First-principles data

Within HSE06, HfGeN2O [Cc] (-1.5% biaxial strain in the (001) plane) is found to have a volume per atom of 16.7 A^3/atom. Fe2Co3Pt [P-3m1] (+1.2% strain applied along the [0001] axis) was studied in EAM (force field), where its volume per atom equals 11.5 A^3/atom. Within PET-OMat-S (machine-learned potential), Ag2AuSn [P3m1] is found to have a volume per atom of 20.1 A^3/atom. RbNaLiNiO2 [I-4m2] was studied in r2SCAN, where its volume per atom equals 15.3 A^3/atom.